A neutral vacant Si site (site 9 of 11) in trigonal GeSi11 (P3m1) (36-site supercell, μ_Si at the Si-rich limit) was studied in MACE-MPA-0 (machine-learned potential), where its defect formation enthalpy ΔHf equals 2.80 eV.